| crystal | system | method | remark | segregation energy relative to a substitutional site in bulk WSi$_{2}$ (negative = favorable segregation) [eV] |
|---|---|---|---|---|
| Sn occupying Si sites at the (211) twin boundary of C11b WSi$_{2}$ | Si substitutional site, 3.4 Å off the boundary plane, 1 solute/0.85 nm² | r2SCAN | not checked against measurements | 0.22 |